How well do first-principles methods describe K2NiF4-type K2FeF4?

Néel temperature. In the lab it is 67.2 K, 67 K and 63 K (neutron diffraction). Calculations give 45 K with r2SCAN+U fit to orders, Monte Carlo and 45 K with r2SCAN+U.